Calculated properties

Task: estimate the r2SCAN+rVV10 result for the reaction O-Zr(NMe2)3* + O3 → O-Zr(NMe2)2(NMeCH2-OOOH)* (oxidant's insertion; following O-H* + Zr(NMe2)4 → O-Zr(NMe2)3* + HNMe2; the grafted Zr is bonded to one O and one OH of the surface) on α-cristobalite SiO2(101) with 4.9 single silanols per nm² (1.63 nm² cell) (remark: not checked against measurements; a higher saddle may lie on the way; a lower path may exist; a spin crossing wasn't calculated; an electron probably moves on adsorption; its electronic state is in doubt; one determinant describes ozone poorly; other bonds change too; the starting surface has a lower form; the surface has already gained unpaired spins).
Answer: activation energy with respect to the adsorbed reactant 1.24 eV